DFT results

* amorphous In-Ga-Zn oxide (In:Ga:Zn = 2:1:3), O atom (bonded to 1 In and 2 Ga; 3.81 Å from the defect) at interstitial H (charge -1; as H on metal; nearest metals Zn at 1.7 Å, Ga at 1.8 Å, In at 2.6 Å, Ga at 3.0 Å and Zn at 3.0 Å): r2SCAN (remark: not checked against measurements; a learned potential made the glass; usually not the lowest form at this charge; without the cell's charged background, about 0.2 eV higher per unit of positive charge; with the core hole its sign may differ) initial-state O 1s core-level binding energy shift relative to the O average in the defect-free film 0.17 eV, initial-state contribution to the O 1s binding energy shift, referenced to the same atom with no defect present -0.10 eV
* amorphous mixed oxide of indium, gallium and zinc in the atomic proportions 2:3:1, O atom (bonded to 3 Ga; 2.97 Å from the defect) at an O vacancy (charge +2; the missing O was bonded to 1 In, 2 Ga and 1 Zn; nearest metals Zn at 2.2 Å, Ga at 2.3 Å, Ga at 2.3 Å, In at 2.5 Å and Ga at 3.3 Å): r2SCAN (remark: not checked against measurements; a learned potential made the glass; includes a lasting rearrangement of the glass; without the cell's charged background, about 0.2 eV higher per unit of positive charge; with the core hole its sign may differ) initial-state O 1s core-level binding energy shift relative to the O average in the defect-free film 1.24 eV, initial-state contribution to the O 1s binding energy shift, referenced to the same atom with no defect present 0.42 eV
* amorphous mixed oxide of indium, gallium and zinc in the atomic proportions 3:1:1, O atom (bonded to 3 In and 1 Zn; 2.38 Å from the defect) at an O vacancy (charge +2; the missing O was bonded to 2 In and 1 Ga; nearest metals Ga at 1.7 Å, In at 2.1 Å, In at 2.3 Å, In at 3.2 Å and Ga at 3.3 Å): r2SCAN (remark: not checked against measurements; a learned potential made the glass; without the cell's charged background, about 0.2 eV higher per unit of positive charge; with the core hole its sign may differ) initial-state O 1s core-level binding energy shift relative to the O average in the defect-free film 0.71 eV, initial-state contribution to the O 1s binding energy shift, referenced to the same atom with no defect present 0.46 eV
* non-crystalline In-Zn oxide of metal composition In:Zn = 2:1, O atom (bonded to 2 In and 1 Zn; 3.34 Å from the defect) at an O vacancy holding one H (charge +1; as H on metal; the missing O was bonded to 3 In and 1 Zn; nearest metals In at 2.1 Å, In at 2.2 Å, In at 2.5 Å, Zn at 2.7 Å and In at 3.6 Å): r2SCAN (remark: not checked against measurements; a learned potential made the glass; includes a lasting rearrangement of the glass; without the cell's charged background, about 0.2 eV higher per unit of positive charge; with the core hole its sign may differ) initial-state O 1s core-level binding energy shift relative to the O average in the defect-free film -0.15 eV, initial-state contribution to the O 1s binding energy shift, referenced to the same atom with no defect present 0.14 eV
* amorphous mixed oxide of indium, gallium and zinc in the atomic proportions 1:4:1, O atom (bonded to 3 Ga; 3.91 Å from the defect) at interstitial H (charge +1; as a hydroxyl; nearest metals Zn at 2.4 Å, Ga at 2.5 Å, Ga at 2.5 Å, In at 2.7 Å and In at 2.8 Å): r2SCAN (remark: not checked against measurements; a learned potential made the glass; without the cell's charged background, about 0.2 eV higher per unit of positive charge; with the core hole its sign may differ) initial-state O 1s core-level binding energy shift relative to the O average in the defect-free film -0.30 eV, initial-state contribution to the O 1s binding energy shift, referenced to the same atom with no defect present 0.10 eV
* non-crystalline In-Ga oxide of metal composition In:Ga = 2:1, O atom (bonded to 1 In and 2 Ga; 2.83 Å from the defect) at an O vacancy holding one H (charge +1; as H on metal; the missing O was bonded to 3 In and 1 Ga; nearest metals In at 2.2 Å, In at 2.2 Å, In at 2.2 Å, Ga at 2.3 Å and Ga at 4.0 Å): r2SCAN (remark: not checked against measurements; a learned potential made the glass; without the cell's charged background, about 0.2 eV higher per unit of positive charge; with the core hole its sign may differ) initial-state O 1s core-level binding energy shift relative to the O average in the defect-free film -0.03 eV, initial-state contribution to the O 1s binding energy shift, referenced to the same atom with no defect present 0.29 eV
* amorphous In-Ga-Zn oxide (In:Ga:Zn = 10:1:1), O atom (bonded to 2 In, 1 Ga and 1 Zn; 3.93 Å from the defect) at interstitial H (charge +1; as a hydroxyl; nearest metals In at 2.6 Å, In at 2.6 Å, Zn at 2.7 Å, In at 2.8 Å and In at 3.3 Å): r2SCAN (remark: not checked against measurements; a learned potential made the glass; without the cell's charged background, about 0.2 eV higher per unit of positive charge; with the core hole its sign may differ) initial-state O 1s core-level binding energy shift relative to the O average in the defect-free film -0.21 eV, initial-state contribution to the O 1s binding energy shift, referenced to the same atom with no defect present 0.06 eV
* amorphous In-Ga-Zn oxide (In:Ga:Zn = 3:2:1), O atom (bonded to 2 In and 1 Ga; to 2 In, 1 Ga and 1 Zn without the defect; 3.62 Å from the defect) at an O vacancy holding one H (charge +1; as H on metal; the missing O was bonded to 1 In, 1 Ga and 1 Zn; nearest metals Ga at 1.7 Å, In at 2.0 Å, Zn at 3.2 Å, Ga at 3.2 Å and In at 3.7 Å): r2SCAN (remark: not checked against measurements; a learned potential made the glass; includes a lasting rearrangement of the glass; without the cell's charged background, about 0.2 eV higher per unit of positive charge; with the core hole its sign may differ) initial-state O 1s core-level binding energy shift relative to the O average in the defect-free film -0.46 eV, initial-state contribution to the O 1s binding energy shift, referenced to the same atom with no defect present -0.48 eV
* non-crystalline In-Ga oxide of metal composition In:Ga = 1:1, O atom (bonded to 1 In and 2 Ga; 2.02 Å from the defect) at interstitial H (charge +1; as a hydroxyl; nearest metals In at 2.5 Å, Ga at 2.7 Å, In at 2.7 Å, In at 2.8 Å and Ga at 2.9 Å): r2SCAN (remark: not checked against measurements; a learned potential made the glass; without the cell's charged background, about 0.2 eV higher per unit of positive charge; with the core hole its sign may differ) initial-state O 1s core-level binding energy shift relative to the O average in the defect-free film -0.07 eV, initial-state contribution to the O 1s binding energy shift, referenced to the same atom with no defect present 0.26 eV
* amorphous Ga-Zn oxide (Ga:Zn = 1:5), O atom (bonded to 1 Ga and 2 Zn; 3.76 Å from the defect) at interstitial H (charge +1; as a hydroxyl; nearest metals Zn at 2.5 Å, Zn at 2.5 Å, Ga at 2.7 Å, Zn at 2.9 Å and Zn at 3.3 Å): r2SCAN (remark: not checked against measurements; a learned potential made the glass; without the cell's charged background, about 0.2 eV higher per unit of positive charge; with the core hole its sign may differ) initial-state O 1s core-level binding energy shift relative to the O average in the defect-free film -0.07 eV, initial-state contribution to the O 1s binding energy shift, referenced to the same atom with no defect present 0.15 eV
* non-crystalline In-Ga oxide of metal composition In:Ga = 1:5, O atom (bonded to 1 In and 2 Ga; 2.38 Å from the defect) at an O vacancy holding one H (charge -1; as H on metal; the missing O was bonded to 1 In and 2 Ga; nearest metals Ga at 1.7 Å, In at 1.8 Å, Ga at 2.2 Å, Ga at 3.2 Å and Ga at 3.3 Å): r2SCAN (remark: not checked against measurements; a learned potential made the glass; metals trap two of the electrons, and in HSE06 such forms are almost never as stable as charge +1; without the cell's charged background, about 0.2 eV higher per unit of positive charge; with the core hole its sign may differ) initial-state O 1s core-level binding energy shift relative to the O average in the defect-free film 0.07 eV, initial-state contribution to the O 1s binding energy shift, referenced to the same atom with no defect present 0.30 eV
* amorphous InGaZnO4 with a low mass density of 5.53 g cm⁻³, O atom (bonded to 2 In, 1 Ga and 1 Zn; 3.81 Å from the defect) at an O vacancy with one H 3.2 Å away (charge -1; as H on metal; the missing O was bonded to 3 In and 1 Ga; the metals nearest to the vacant site are Zn at 1.4 Å, In at 1.8 Å, In at 2.3 Å, Ga at 3.0 Å and Ga at 3.5 Å): r2SCAN (remark: not checked against measurements; a learned potential made the glass; metals trap two of the electrons, and in HSE06 such forms are almost never as stable as charge +1; includes a lasting rearrangement of the glass; without the cell's charged background, about 0.2 eV higher per unit of positive charge; with the core hole its sign may differ) initial-state O 1s core-level binding energy shift relative to the O average in the defect-free film 0.36 eV, initial-state contribution to the O 1s binding energy shift, referenced to the same atom with no defect present 0.14 eV
* amorphous mixed oxide of indium, gallium and zinc in the atomic proportions 1:3:6, O atom (bonded to 2 In and 2 Zn; 2.85 Å from the defect) at an O vacancy (charge 0; the missing O was bonded to 3 In and 1 Zn; nearest metals In at 2.0 Å, Zn at 2.4 Å, In at 2.5 Å, In at 2.5 Å and In at 3.0 Å): r2SCAN (remark: not checked against measurements; a learned potential made the glass; it may ionize in a larger cell; with the core hole its sign may differ) initial-state O 1s core-level binding energy shift relative to the O average in the defect-free film -0.38 eV, initial-state contribution to the O 1s binding energy shift, referenced to the same atom with no defect present -0.12 eV
* amorphous Ga2O3 (a-Ga2O3), O atom (bonded to 3 Ga; 3.49 Å from the defect) (the lower in shift of 2 such) at interstitial H (charge -1; as H on metal; nearest metals Ga at 1.7 Å, Ga at 1.9 Å, Ga at 2.8 Å, Ga at 3.2 Å and Ga at 3.3 Å): r2SCAN (remark: not checked against measurements; a learned potential made the glass; usually not the lowest form at this charge; without the cell's charged background, about 0.2 eV higher per unit of positive charge; with the core hole its sign may differ) initial-state O 1s core-level binding energy shift relative to the O average in the defect-free film -0.61 eV, initial-state contribution to the O 1s binding energy shift, referenced to the same atom with no defect present -0.27 eV
* amorphous Ga-Zn oxide (Ga:Zn = 5:1), O atom (bonded to 2 Ga and 1 Zn; 3.24 Å from the defect) at interstitial H (charge -1; as H on metal; nearest metals Ga at 1.5 Å, Ga at 2.7 Å, Ga at 2.8 Å, Ga at 3.2 Å and Zn at 3.4 Å): r2SCAN (remark: not checked against measurements; a learned potential made the glass; usually not the lowest form at this charge; without the cell's charged background, about 0.2 eV higher per unit of positive charge; with the core hole its sign may differ) initial-state O 1s core-level binding energy shift relative to the O average in the defect-free film -0.28 eV, initial-state contribution to the O 1s binding energy shift, referenced to the same atom with no defect present -0.09 eV
* amorphous mixed oxide of indium, gallium and zinc in the atomic proportions 1:2:1, O atom (bonded to 1 In, 1 Ga and 1 Zn; 3.90 Å from the defect) at interstitial H (charge +1; as a hydroxyl; nearest metals Ga at 2.4 Å, Ga at 2.5 Å, In at 2.6 Å, Ga at 2.7 Å and In at 3.0 Å): r2SCAN (remark: not checked against measurements; a learned potential made the glass; without the cell's charged background, about 0.2 eV higher per unit of positive charge; with the core hole its sign may differ) initial-state O 1s core-level binding energy shift relative to the O average in the defect-free film -0.15 eV, initial-state contribution to the O 1s binding energy shift, referenced to the same atom with no defect present 0.03 eV
* non-crystalline Ga-Zn oxide of metal composition Ga:Zn = 2:1, O atom (bonded to 2 Ga and 1 Zn; 2.20 Å from the defect) at an O vacancy (charge +2; the missing O was bonded to 2 Ga and 1 Zn; nearest metals Ga at 1.9 Å, Ga at 2.1 Å, Zn at 2.5 Å, Ga at 3.4 Å and Ga at 3.5 Å): r2SCAN (remark: not checked against measurements; a learned potential made the glass; without the cell's charged background, about 0.2 eV higher per unit of positive charge; with the core hole its sign may differ) initial-state O 1s core-level binding energy shift relative to the O average in the defect-free film 0.14 eV, initial-state contribution to the O 1s binding energy shift, referenced to the same atom with no defect present 0.74 eV
* amorphous In-Zn oxide (In:Zn = 1:2), O atom (bonded to 2 In and 2 Zn; to 3 In and 2 Zn without the defect; 3.07 Å from the defect) at an O vacancy (charge 0; the missing O was bonded to 2 In and 1 Zn; nearest metals In at 1.6 Å, Zn at 1.6 Å, In at 2.1 Å, Zn at 2.9 Å and Zn at 3.2 Å): r2SCAN (remark: not checked against measurements; a learned potential made the glass; with the core hole its sign may differ) initial-state O 1s core-level binding energy shift relative to the O average in the defect-free film 0.03 eV, initial-state contribution to the O 1s binding energy shift, referenced to the same atom with no defect present -0.12 eV
* non-crystalline Ga-Zn oxide of metal composition Ga:Zn = 1:2, O atom (bonded to 1 Ga and 2 Zn; 3.84 Å from the defect) at an O vacancy (charge 0; the missing O was bonded to 4 Zn; nearest metals Zn at 1.7 Å, Zn at 1.8 Å, Zn at 2.0 Å, Zn at 3.1 Å and Zn at 3.3 Å): r2SCAN (remark: not checked against measurements; a learned potential made the glass; with the core hole its sign may differ) initial-state O 1s core-level binding energy shift relative to the O average in the defect-free film 0.10 eV, initial-state contribution to the O 1s binding energy shift, referenced to the same atom with no defect present -0.21 eV
* amorphous In-Zn oxide (In:Zn = 1:3), O atom (bonded to 2 In and 2 Zn; 3.24 Å from the defect) at an O vacancy holding one H (charge +1; as H on metal; the missing O was bonded to 3 In and 1 Zn; nearest metals In at 2.0 Å, In at 2.3 Å, Zn at 2.6 Å, In at 2.7 Å and In at 3.6 Å): r2SCAN (remark: not checked against measurements; a learned potential made the glass; without the cell's charged background, about 0.2 eV higher per unit of positive charge; with the core hole its sign may differ) initial-state O 1s core-level binding energy shift relative to the O average in the defect-free film -0.14 eV, initial-state contribution to the O 1s binding energy shift, referenced to the same atom with no defect present 0.01 eV
* non-crystalline Ga-Zn oxide of metal composition Ga:Zn = 1:1, O atom (bonded to 1 Ga and 2 Zn; to 1 Ga and 3 Zn without the defect; 1.69 Å from the defect) at interstitial H (charge +1; as a hydroxyl; nearest metals Zn at 2.2 Å, Ga at 2.3 Å, Zn at 2.4 Å, Zn at 2.6 Å and Ga at 2.6 Å): r2SCAN (remark: not checked against measurements; a learned potential made the glass; without the cell's charged background, about 0.2 eV higher per unit of positive charge; with the core hole its sign may differ) initial-state O 1s core-level binding energy shift relative to the O average in the defect-free film -0.08 eV, initial-state contribution to the O 1s binding energy shift, referenced to the same atom with no defect present 0.01 eV
* amorphous In-Ga oxide (In:Ga = 1:2), O atom (bonded to 1 In and 2 Ga; 3.06 Å from the defect) at interstitial H (charge +1; as a hydroxyl; nearest metals Ga at 2.4 Å, Ga at 2.5 Å, In at 2.6 Å, Ga at 2.9 Å and In at 3.3 Å): r2SCAN (remark: not checked against measurements; a learned potential made the glass; includes a lasting rearrangement of the glass; without the cell's charged background, about 0.2 eV higher per unit of positive charge; with the core hole its sign may differ) initial-state O 1s core-level binding energy shift relative to the O average in the defect-free film -0.07 eV, initial-state contribution to the O 1s binding energy shift, referenced to the same atom with no defect present -0.23 eV